Calculated properties

Formula & Space group & Case & Functional & Result \\
\hline
BiGaTeO6 & P-31c, no. 163 & (0001) slab & r2SCAN meta-GGA & E_surf 0.8 J/m² \\
Li4Sn & I4/m, no. 87 & - & DFT-LDA & net spin moment 0.0 Bohr magnetons per atom \\
Er6Pd2Pt & P-62m & (10-10) surface & r2SCAN+rVV10 & E_vac − EF 3.0 eV \\
Cs2KY4CuTa8O28 & C2, no. 5 & - & HSE06 hybrid DFT & formation energy per atom -3.0 eV atom⁻¹ \\